Computed values

We ran rev-vdW-DF2 on TaHCp2 adsorbed on N-terminated ε-TaN(10-11) (remark: an adsorbate's ring lies on the surface, and has nearly left its metal; some starts fell apart, so it may be short-lived) and found that its longest intra-adsorbate Ta-H bond length is 2.02 angstrom.